1. La2Mg6Zn3 (P-62m): DFT-r2SCAN shortest Mg–Zn bond length 2.64 Å, shortest La–Zn bond length 3.38 Å
2. Ce2PuN2Se2 (C2/m): DFT-r2SCAN shortest Pu–N bond length 2.16 Å, shortest Ce–N bond length 2.37 Å, shortest Pu–Se bond length 2.91 Å
3. LaNi2SnN (Cmcm): DFT-r2SCAN shortest Ni–N bond length 1.88 Å, shortest Ni–Sn bond length 2.56 Å, shortest La–N bond length 2.62 Å
4. RbTlUO4 (I4mm): DFT-r2SCAN shortest U–O bond length 1.91 Å, shortest Rb–O bond length 2.85 Å, shortest Tl–O bond length 2.94 Å
5. Ba2GeS5 (Cm): r2SCAN+rVV10 S–S nearest-neighbor distance 2.08 Å, shortest Ge–S bond length 2.19 Å, shortest Ba–S bond length 3.20 Å
6. Sr2Sb2S5 (Ima2): r2SCAN+rVV10 shortest Sb–S bond length 2.41 Å, shortest Sr–S bond length 2.91 Å
7. Y7Ru2Te2 (Imm2): DFT-r2SCAN shortest Y–Ru bond length 2.83 Å, shortest Y–Te bond length 3.13 Å
8. Rb2Zn2TeO6 (C2/m): DFT-r2SCAN shortest Te–O bond length 1.95 Å, shortest Zn–O bond length 2.12 Å, shortest Rb–O bond length 2.80 Å
9. Li2Ba2CeS5 (C2/m): DFT-r2SCAN shortest Li–S bond length 2.33 Å, shortest Ce–S bond length 2.67 Å, shortest Ba–S bond length 3.11 Å
10. Na3AlS3 (P21/c): DFT-r2SCAN shortest Al–S bond length 2.20 Å, shortest Na–S bond length 2.75 Å
11. SrSiN2 (C2/c): DFT-r2SCAN shortest Si–N bond length 1.75 Å, shortest Sr–N bond length 2.57 Å
12. C2H6BaN4O5 (P21/c): r2SCAN+rVV10 shortest O–H bond length 0.97 Å, shortest C–O bond length 1.25 Å, N–N nearest-neighbor distance 1.32 Å, shortest C–N bond length 1.33 Å, shortest Ba–O bond length 2.73 Å
13. NbCo2Pt (P4/mmm): DFT-r2SCAN shortest Co–Pt bond length 2.63 Å, shortest Nb–Co bond length 2.63 Å
14. GdAgTl (P-6m2): DFT-r2SCAN shortest Ag–Tl bond length 2.84 Å, shortest Gd–Ag bond length 3.32 Å
15. SmOs2 (P63/mmc): DFT-r2SCAN Os–Os nearest-neighbor distance 2.60 Å, shortest Sm–Os bond length 3.11 Å
16. VFe5Rh6 (P2/m): DFT-r2SCAN shortest Fe–Rh bond length 2.57 Å, shortest V–Rh bond length 2.61 Å
17. MgCo2IrC (P4/mmm): DFT-r2SCAN shortest Co–C bond length 1.93 Å, shortest Ir–C bond length 2.00 Å, shortest Mg–Ir bond length 2.72 Å
18. FePd2Cu5 (Pbam): DFT-r2SCAN shortest Fe–Pd bond length 2.57 Å, Cu–Cu nearest-neighbor distance 2.58 Å
19. Y5MgCo2 (Immm): DFT-r2SCAN shortest Y–Co bond length 2.71 Å, shortest Y–Mg bond length 3.52 Å
20. Zr3NiIr2ZnIn2 (Amm2): DFT-r2SCAN shortest Ni–Zn bond length 2.44 Å, shortest Ni–In bond length 2.60 Å, shortest Ir–Zn bond length 2.75 Å, shortest Zr–Ir bond length 2.76 Å
21. HfPt5Al (P4/mmm): DFT-r2SCAN shortest Pt–Al bond length 2.52 Å, shortest Hf–Pt bond length 2.83 Å
22. PbTa3(PO4)6 (R3): DFT-r2SCAN shortest P–O bond length 1.50 Å, shortest Ta–O bond length 1.95 Å, shortest Pb–O bond length 2.28 Å
23. VCoB (P-62m): DFT-r2SCAN shortest Co–B bond length 2.06 Å, shortest V–B bond length 2.28 Å
24. Ca2Ir4AlSi3 (P-4m2): DFT-r2SCAN shortest Ir–Si bond length 2.40 Å, shortest Ir–Al bond length 2.46 Å, shortest Ca–Ir bond length 3.13 Å
25. Mo8Fe (I4/mmm): DFT-r2SCAN Mo–Mo nearest-neighbor distance 2.69 Å, shortest Mo–Fe bond length 2.70 Å
26. K2CeAu2Se4 (C2/m): r2SCAN+rVV10 shortest Au–Se bond length 2.58 Å, shortest Ce–Se bond length 2.88 Å, shortest K–Se bond length 3.28 Å
27. La2CrC2 (P42/mnm): DFT-r2SCAN shortest Cr–C bond length 1.97 Å, shortest La–C bond length 2.46 Å
28. Mg3WRh4 (P4/mmm): DFT-r2SCAN shortest Mg–Rh bond length 2.63 Å, shortest W–Rh bond length 2.68 Å
29. Ca4In2Al (R-3m): DFT-r2SCAN shortest Ca–In bond length 3.24 Å, shortest Ca–Al bond length 3.27 Å
30. ScCo2B6 (Immm): DFT-r2SCAN B–B nearest-neighbor distance 1.69 Å, shortest Co–B bond length 1.99 Å, shortest Sc–B bond length 2.52 Å
31. SrCeO2Br (Cmc21): r2SCAN+U shortest Ce–O bond length 2.25 Å, shortest Sr–O bond length 2.42 Å, shortest Sr–Br bond length 3.49 Å
32. Rb2LiEuBr6 (Fm-3m): r2SCAN+rVV10 shortest Li–Br bond length 2.66 Å, shortest Eu–Br bond length 2.81 Å, shortest Rb–Br bond length 3.87 Å